At the hybrid DFT (HSE06) level, Al on C's site next to interstitial C in C [Fd-3m] (charge -2, spin 1/2, about Cs symmetry, nucleus: C with 4 C at 1.50 to 1.56 Å, 2.17 Å from the atom with the most spin, mean of 2 alike) shows a principal ¹³C hyperfine coupling constant of smallest magnitude of 39.7 MHz, an intermediate-magnitude principal value of the ¹³C hyperfine tensor of 40.4 MHz, a ¹³C hyperfine tensor eigenvalue with the largest absolute value of 50.5 MHz and a core spin-polarisation contribution to the ¹³C Fermi contact term of -2.07 MHz.